Simulation summary

We ran r²SCAN on Ag8InAl2 (P-1) and found that its electrons per atom (filled shells, Ag 4d) is 9.8, its band centre from the Fermi level (filled shells, Ag 4d) is -5.30 eV, its electrons per atom (filled shells, In 5s) is 1.4, its band centre from the Fermi level (filled shells, In 5s) is -5.83 eV, its electrons per atom (filled shells, In 5p) is 2.5 and its band centre from the Fermi level (filled shells, In 5p) is -3.17 eV.
We ran r²SCAN on InScMnS₄ (Imma) and found that its electrons per atom (filled shells, S 3p) is 4.9 and its band centre from the Fermi level (filled shells, S 3p) is -3.25 eV.
When HgAgTlBr₄ (P2₁/m) is calculated with r2SCAN+rVV10, the electrons per atom (filled shells, Tl 6s) is 2.0, the band centre from the valence band top (filled shells, Tl 6s) is -3.55 eV, the electrons per atom (filled shells, Tl 6p) is 0.8, the electrons per atom (filled shells, Ag 4d) is 9.9, the band centre from the valence band top (filled shells, Ag 4d) is -2.24 eV and the electrons per atom (filled shells, Hg 5d) is 10.
When AlPbCl₅ (C2/c) is calculated with r2SCAN+rVV10, the electrons per atom (filled shells, Pb 6s) is 2.0, the band centre from the valence band top (filled shells, Pb 6s) is -6.40 eV, the electrons per atom (filled shells, Pb 6p) is 1.2, the electrons per atom (filled shells, Al 3p) is 1.4, the electrons per atom (filled shells, Cl 3p) is 5.5 and the band centre from the valence band top (filled shells, Cl 3p) is -2.52 eV.
We ran r2SCAN+rVV10 on OsY₄Cl₄ (C2/c) and found that its electrons per atom (filled shells, Y 4d) is 1.9, its band centre from the valence band top (filled shells, Y 4d) is -2.55 eV, its electrons per atom (filled shells, Os 5d) is 6.9, its band centre from the valence band top (filled shells, Os 5d) is -2.30 eV, its electrons per atom (filled shells, Cl 3p) is 5.4 and its band centre from the valence band top (filled shells, Cl 3p) is -6.38 eV.
We ran r²SCAN on ZnV₅ (C2/m) and found that its electrons per atom (filled shells, V 3d) is 4.0, its band centre from the Fermi level (filled shells, V 3d) is -1.49 eV, its electrons per atom (filled shells, Zn 3d) is 9.9 and its band centre from the Fermi level (filled shells, Zn 3d) is -7.29 eV.
We ran r2SCAN+rVV10 on C₂HCuN₄O₂ (P2₁2₁2₁) and found that its electrons per atom (filled shells, Cu 3d) is 9.6, its band centre from the valence band top (filled shells, Cu 3d) is -0.97 eV, its electrons per atom (filled shells, C 2p) is 2.1, its band centre from the valence band top (filled shells, C 2p) is -6.28 eV, its electrons per atom (filled shells, O 2p) is 4.4 and its band centre from the valence band top (filled shells, O 2p) is -4.78 eV.
We ran r2SCAN+rVV10 on Ba8As5O (I-4) and found that its electrons per atom (filled shells, O 2p) is 5.3 and its band centre from the Fermi level (filled shells, O 2p) is -2.05 eV.